Computed values

VW2GeSi5 (I4mm), Mo(V), on 1 of 4 sublattice sites
functional: optPBE-vdW
average DOS within approximately ±0.4 eV of the Fermi level: 0.248 states/eV per atom

B4PAs2Sb(11-20) surface (R3m), film 6.8 angstroms in thickness
functional: PBEsol
theoretical direct gap Eg,dir: 0.623 eV

Mo2Ru5 (R-3m), Au(Ru) (site 3 of 3), 5% Au-doped
functional: r2SCAN
average DOS within approximately ±0.4 eV of the Fermi level: 1.085 states/eV per atom

Mn2FePtNi4 (Cmmm)
functional: HSE06
theoretical band-gap energy: 0.00 eV